First-principles data

With GGA-PBEsol, we obtain for BaSrPCl (R3m) (remark: doubtful) a mean electronic relative permittivity of 5.762 and a long-wavelength refractive index (mean over directions) of 2.400.
Calculations on In2BP3 (I-4m2, tetragonal) (-3% uniaxial strain along [001]) with SOGGA yield a volume of 20 Å³/atom.
Calculations on In2Ga2TiN5 (R3m) (on the lattice of In2Ga2AlN5) with HSE yield a net moment of 0.1 μB/atom.
With HSE, we obtain for Ca4SSe3 (Cmmm, orthorhombic) (-1.2% biaxial strain in the (001) plane) a calculated band gap of 3.0 eV.
With MGGAC, we obtain for As2Al2N3P (Pmm2, orthorhombic) a density of states within about 0.2 eV of the Fermi level of 0.033 states/eV per atom.
Calculations on MgY2Ag (P4/mmm) with OFR2 yield a density of states within about 0.2 eV of the Fermi level of 0.973 states/eV per atom and a mean Fermi velocity of 2.942 10⁵ m/s.
With BEEF-vdW, we obtain for Ti3Sn (Pm-3m) (-0.8% biaxial strain in the (001) plane) a lowest optical phonon at the zone centre (negative if imaginary) of 150.5 cm⁻¹.
Calculations on MoMn2O6 (P-31m, trigonal) with SevenNet-0 (machine-learned potential) yield a lowest optical phonon at the zone centre (negative if imaginary) of -317.6 cm⁻¹.
Calculations on PtNiAl2 (Fm-3m, cubic) with r2SCAN+rVV10 yield a calculated band gap of 0.0 eV.
With HSE, we obtain for CaZrHf2O7 (C2, monoclinic) (+2% biaxial strain in the (001) plane, other dimensions held) a calculated smallest direct gap of 6.157 eV, an energy relative to the unstrained cell of 10.95 meV/atom and a mean in-plane stress, positive in tension of 5.476 GPa.
Calculations on Ta2Ir (I4/mmm, tetragonal) with HSE yield a lowest optical phonon at the zone centre (negative if imaginary) of 106.8 cm⁻¹.
Calculations on NbWSi (Pnma, orthorhombic) with GGA-PBEsol (remark: without LO-TO splitting) yield a top optical phonon of 456 cm-1.